Computed values

- bare RuAl (110) substrate, surface Ru atom (bonded to 6 Al and 4 Ru, and to S of the adsorbate; 0.1 Å above the adsorbate-free surface's top heavy atom; one of 2 alike) beside intact adsorbed BuSH, coverage 1.00 per nm²: PBEsol ΔSCF on r²SCAN+rVV10 geometries (remark: its lab check passed, but had no case like this; at best metastable, as a reacted form is lower) core-level Ru 3d5/2 binding-energy shift (relative to the substrate's own line) 0.20 eV